At the ωB97M-V with measured sublimation enthalpies level, the reaction Mo(acac)3(g) + 0.4688 AlH3(N(CH3)3)(g) → Mo(s) + 0.4688 AlH3(g) + 51/16 CH2CCHCCH(g) + 0.4688 HCN(g) + 6 H2O(g) (acac: acetylacetonate) (remark: this method missed its lab check) shows a ΔH_298K for the reaction of 13.60 eV. According to ωB97M(2) with measured sublimation enthalpies, the reaction Ru(C2H5)Cp(CO)2(g) + 7 HCOOH(g) → Ru(s) + 16 CO(g) + 12 H2(g) (remark: the same calculation in ωB97M-V missed its lab check) has a ΔH_298K for the reaction of 11.99 eV.